Simulation summary

tetragonal Al3ZnFe2 (P4/mmm) | DFT-r2SCAN | total magnetic moment per atom 0.00 μB per atom
cubic AmNaRb2Br6 (Fm-3m) | r²SCAN+rVV10 | mean atomic volume 35.7 A^3/atom
orthorhombic ScBeRbSe3 (Cmcm) | r²SCAN+rVV10 | average Bader charge of Rb 0.82 e | average Bader charge of Be 1.63 e | average Bader charge of Sc 1.81 e | average Bader charge of Se -1.42 e
monoclinic Ir8Rh2Fe (C2/m) | DFT-r2SCAN | ρλ product along the least favorable axis 14.2 ×10⁻¹⁶ Ω m²